- CH₃O on Ru(0001) in the presence of preadsorbed acac (2.5 ligands/nm²), 1.59 nm² cell, acac: acetylacetonate: r2SCAN+rVV10//rev-vdW-DF2 (remark: the same calculation in rev-vdW-DF2 missed its lab check on clean surfaces; the clean surface's cell may differ in width) ΔE_ads relative to the clean surface (positive = weaker adsorption) 0.19 eV
- P_Si–H complex near the Si(001)/Si₄O₅N₂ interface, 7.7 Å into the Si from interface 1: TASK (remark: one site in one model; one charge is only metastable; its depth differs with its charge; the same calculation in HSE06 missed its lab check) (+1/0) charge transition level above the Si VBM -0.13 eV
- NH₂/NH-terminated β-Si₃N₄(0001) (6.0 NH₂/nm², 6.0 NH/nm²), etch step (*N)2(*NH)Si(CF3) + HCl(g) → (*N)2(*NH)SiCl + CHF3(g) (HCl replacing CF3), 1.50 nm² cell: r2SCAN+rVV10 (remark: not checked against measurements; a proton is already shared or passed in the adsorbed state) E_ads of the reactant (negative if bound) -1.10 eV
- the aqueous cleavage of the Si-C bond of SiF3-CF3 (a cluster model of a low-k film, as made or after a plasma) by HF, 3 further explicit waters, etchant at 1 mol/L, associative path: ωB97M-V/SMD//B3LYP-D4 (remark: this method missed its lab check) relative electronic energy of the pre-reactive complex (separated reactants set to zero) -14.4 kJ mol⁻¹, ΔE_elec of the intermediate (adduct) vs. separated reactants -109.5 kJ mol⁻¹, electronic energy of the second transition state relative to the separated reactants (Si-O forms, Si-C breaks and H transfer) 15.6 kJ/mol, product complex (PC) electronic energy relative to infinitely separated reactants -210.8 kJ mol⁻¹